Computed values

## single Na atom on free-standing monolayer 1H-MoS2 with one S of the top layer substituted by O
HSE06+rVV10 on r2SCAN+rVV10 geometries results
remark: the same calculation in r2SCAN+rVV10 missed its lab check
binding energy at the most stable site, relative to the free atom (positive = bound): 1.88 eV
ETS − E_free atom for penetration through the sheet: 5.57 eV
ΔE_min (ref. adatom on pristine sheet): -0.42 eV
energy difference between the penetration transition state and an adatom on the pristine sheet, positive if the transition state is higher: 7.03 eV

## one Zn atom on free-standing monolayer h-BN with a 21.8° tilt boundary of pentagons and heptagons, with B-B bonds
RPBE on r2SCAN+rVV10 geometries results
remark: the same calculation in r2SCAN+rVV10 missed its lab check
binding energy at the most stable site, relative to the free atom (positive = bound): -0.10 eV
ETS − E_free atom for penetration through the sheet: 5.13 eV
ΔE_min (ref. adatom on pristine sheet): 0.00 eV
energy difference between the penetration transition state and an adatom on the pristine sheet, positive if the transition state is higher: 5.03 eV

## single Ga atom on freestanding 1T-SnS2 monolayer with one S vacancy in the top S layer
HSE06+rVV10 on r2SCAN+rVV10 geometries results
remark: the same calculation in r2SCAN+rVV10 missed its lab check
binding energy at the most stable site, relative to the free atom (positive = bound): 3.14 eV
ETS − E_free atom for penetration through the sheet: -1.56 eV
ΔE_min (ref. adatom on pristine sheet): -0.93 eV
energy difference between the penetration transition state and an adatom on the pristine sheet, positive if the transition state is higher: 0.65 eV

## Al (Fm-3m, cubic), W_Al-O_i pair, pair at 2.18 Å in a cell of 108 lattice sites, no bridging host atoms, 3 Al in the first shell of O
r²SCAN results
remark: not checked against measurements
Eb (positive if bound): -0.805 eV

## single Hf atom on freestanding 1H-MoS2 monolayer with two adjacent S column vacancies (four S atoms missing)
RPBE on r2SCAN+rVV10 geometries results
remark: the same calculation in r2SCAN+rVV10 missed its lab check; a lower state that displaces an atom of the sheet isn't counted
binding energy at the most stable site, relative to the free atom (positive = bound): 5.88 eV
ΔE_min (ref. adatom on pristine sheet): -3.95 eV

## single Y atom on free-standing graphene with a C monovacancy whose 3 edge atoms are substituted by N
r2SCAN+rVV10 results
remark: this method missed its lab check
binding energy at the most stable site, relative to the free atom (positive = bound): 6.35 eV
energy at the most stable site relative to bulk Y: -2.02 eV
ΔE_min (ref. adatom on pristine sheet): -4.61 eV

## CuAl2 (I4/mcm, tetragonal), interstitial-interstitial H–N complex, θ-phase supercell with 96 sites, d(H–N) = 4.45 Å, no host neighbors in common, H–Al CN = 2, N–Al CN = 4
RPBE on rescaled r2SCAN geometries results
remark: not checked against measurements
Eb (positive if bound): 0.023 eV

## single Cd atom on free-standing graphene with a C monovacancy whose 3 edge atoms are substituted by N
rev-vdW-DF2 on r2SCAN+rVV10 geometries results
remark: the same calculation in r2SCAN+rVV10 missed its lab check
binding energy at the most stable site, relative to the free atom (positive = bound): 0.87 eV
ETS − E_free atom for penetration through the sheet: 3.80 eV
ΔE_min (ref. adatom on pristine sheet): -0.73 eV
energy difference between the penetration transition state and an adatom on the pristine sheet, positive if the transition state is higher: 3.94 eV

## Pb/1H-MoS2 free-standing monolayer with two adjacent top-face S monovacancies (one Pb atom)
HSE06+rVV10 on r2SCAN+rVV10 geometries results
remark: the same calculation in r2SCAN+rVV10 missed its lab check
binding energy at the most stable site, relative to the free atom (positive = bound): 3.74 eV
ETS − E_free atom for penetration through the sheet: 2.57 eV
ΔE_min (ref. adatom on pristine sheet): -2.63 eV
energy difference between the penetration transition state and an adatom on the pristine sheet, positive if the transition state is higher: 3.68 eV

## one Nb atom on free-standing graphene with a divacancy whose 4 rim atoms are replaced by N
RPBE on r2SCAN+rVV10 geometries results
remark: the same calculation in r2SCAN+rVV10 missed its lab check
binding energy at the most stable site, relative to the free atom (positive = bound): 7.00 eV
ETS − E_free atom for penetration through the sheet: -6.08 eV
ΔE_min (ref. adatom on pristine sheet): -6.27 eV
energy difference between the penetration transition state and an adatom on the pristine sheet, positive if the transition state is higher: -5.35 eV

## Mn adatom on free-standing 1L 1H-WSe2 with a V_W + 3V_Se defect complex of adjacent sites, cut from the upper face
r2SCAN+rVV10 results
remark: this method missed its lab check
binding energy at the most stable site, relative to the free atom (positive = bound): 4.19 eV
ETS − E_free atom for penetration through the sheet: -4.12 eV
energy at the most stable site relative to bulk Mn: -0.74 eV
energy relative to bulk Mn at the transition state for passing through: -0.67 eV
ΔE_min (ref. adatom on pristine sheet): -3.68 eV
energy difference between the penetration transition state and an adatom on the pristine sheet, positive if the transition state is higher: -3.61 eV

## one Mo atom on free-standing pristine monolayer 1H-WSe2
rev-vdW-DF2 on r2SCAN+rVV10 geometries results
remark: the same calculation in r2SCAN+rVV10 missed its lab check; a lower state that displaces an atom of the sheet isn't counted
binding energy at the most stable site, relative to the free atom (positive = bound): 1.58 eV

## single Rh atom on suspended single-layer 1H-WS2 with one V_S in the top face
r2SCAN+rVV10 results
remark: this method missed its lab check
binding energy at the most stable site, relative to the free atom (positive = bound): 4.77 eV
ETS − E_free atom for penetration through the sheet: 0.88 eV
energy at the most stable site relative to bulk Rh: 1.01 eV
energy relative to bulk Rh at the transition state for passing through: 6.67 eV
ΔE_min (ref. adatom on pristine sheet): -2.10 eV
energy difference between the penetration transition state and an adatom on the pristine sheet, positive if the transition state is higher: 3.55 eV

## single Ir atom on freestanding 1T-HfSe2 monolayer with one Se vacancy in the top Se layer
RPBE on r2SCAN+rVV10 geometries results
remark: the same calculation in r2SCAN+rVV10 missed its lab check
binding energy at the most stable site, relative to the free atom (positive = bound): 6.33 eV
ΔE_min (ref. adatom on pristine sheet): -2.02 eV

## one niobium atom on a free-standing, defect-free hexagonal BN monolayer
HSE06+rVV10 on r2SCAN+rVV10 geometries results
remark: the same calculation in r2SCAN+rVV10 missed its lab check
binding energy at the most stable site, relative to the free atom (positive = bound): 0.92 eV
ETS − E_free atom for penetration through the sheet: 4.28 eV

## Ag single atom on pristine 1H-phase WSe2 monolayer, free-standing
RPBE on r2SCAN+rVV10 geometries results
remark: the same calculation in r2SCAN+rVV10 missed its lab check
binding energy at the most stable site, relative to the free atom (positive = bound): 0.07 eV
ETS − E_free atom for penetration through the sheet: 5.31 eV